Calculated properties

According to PBEsol, ZnMg3Si2S8 [R-3m, #166] has a volume of 18 A^3/atom.

At the EAM (force field) level, intermetallic W2AgCuAl8 [P312, #149] (remark: doubtful: it relaxed to a cell whose proportions differ from the given one's by over 8%) shows a modulus of rigidity (Hill average) of 29.11 GPa, a Hill Young's modulus EH of 78.87 GPa, a c11 of 150.8 GPa, a c12 of 85.46 GPa, a c13 of 55.96 GPa and a c33 of 128.9 GPa.

At the HSE06 level, Au2KPSe4 [I222, #23] (at a pressure of 1.5 GPa) shows a frequency of the lowest Γ-point optical mode (negative values denote imaginary frequencies) of 20.10 cm^-1.

At the rVV10 level, Zr2HfS2Se4 [P3m1, #156] (at a pressure of 6 GPa) shows a volume of 22 A^3/atom.

According to r²SCAN, the manganese zinc selenide MnZn3Se4 [P-42m, #111] has a mh* (harmonic average over directions) of 0.472 mₑ, a maximum zone-centre phonon frequency ω_max of the modelled cell of 248.2 cm^-1 and a maximum atom-resolved spin moment of 4.407 Bohr magnetons.

According to B1WC, IrRbLiKH6 [F-43m, #216] has a volume of 14 A^3/atom.

According to HISS, Mg4SeTe3 [P-4m2, #115] has a computed electronic band gap of 3.4 eV.

At the PET-OMat-S (machine-learned potential) level, the chromium aluminum silicide Cr6AlSi [P4/mmm, #123] shows a volume of 12 A^3/atom.

According to LC-ωPBE, SrCaGe2TeS3 [Pm] has a computed electronic band gap of 5.7 eV.

At the PBEsol level, La4O4TeS [Cmmm, #65] (ε_biax = +0.8% in the (100) plane) shows a computed smallest direct gap of 2.352 eV.

According to PET-OMAD-S (machine-learned potential), the rubidium lithium rhodium bromide Rb2LiRhBr6 [P-3m1, #164] has a volume of 30 A^3/atom.

At the PBEsol level, the indium gallium aluminum phosphide In2GaAl3P6 [C222, #21] shows a compression modulus of 79 GPa.

As measured, unstrained Mg3V2O8 (Cmce) has an optical gap of 3.85 eV (fundamental absorption boundary, optical absorption). At the r²SCAN level, Mg3V2O8 [Cmce] (+1.2% uniaxial strain along [001]) shows a computed smallest direct gap of 3.722 eV.

At the r²SCAN level, the strontium hafnium fluoride SrHfF6 [Fm-3m, #225] (initially R-3) (remark: without LO-TO splitting) shows an ω_max(Γ) of 629 cm^-1.

According to HSE12s+SOC, Al7GaN4P4 [R3m, #160] has a computed electronic band gap of 0.3 eV.

According to r²SCAN, intermetallic TaHfW3 [I4mm, #107] has a volume of 17 A^3/atom.

At the vdW-DF-cx level, the lanthanum palladium gallium arsenide La2Pd2GaAs [P-6m2, #187] (remark: doubtful: it includes the strain energy of another functional's geometry) shows a heat of formation of -1.0 eV/atom.

At the PBEsol level, intermetallic RuPt5 [Cmmm, #65] shows an elastic-constant Debye temperature TD of 313.2 K.

At the r²SCAN level, Sn2GeSi [Pmm2, #25] (uniaxial strain ε = -2.25% along [010]) shows a computed electronic band gap of 0.0 eV.

According to PBEsol, the magnesium cadmium zinc selenide Mg4CdZnSe6 [P2/m, #10] has a volume of 20 A^3/atom.

According to PBEsol, the calcium aluminum gallium oxide CaAlGa3O7 [P1, #1] has a ⟨ε∞⟩ of 3.265 and an orientationally averaged refractive index in the long-wavelength limit of 1.807.

According to PBEsol, intermetallic LaMgZn2Al2 [P-3m1, #164] has an electronic density of states near the Fermi level (within about 0.2 eV) of 0.453 states/eV per atom, a modulus of rigidity (Hill average) of 38.83 GPa, a Hill Young's modulus EH of 97.97 GPa, a c11 of 138.9 GPa, a c12 of 43.13 GPa and a c13 of 39.84 GPa.

According to HSEsol, the lutetium molybdenum silicide LuMo2Si2 [I4/mmm, #139] (remark: without LO-TO splitting) has an ω_max(Γ) of 498 cm^-1.

At the PBEsol level, intermetallic TiMg [P4/nmm, #129] shows an electron-phonon resistivity at 300 K of 27 micro-ohm cm.